Compound	Symmetry	Case	Theory	Surface energy [J/m2]
tetragonal ScV2	No. 139	(101) slab, 9.0 Å thick layer	DFT-r2SCAN	2.02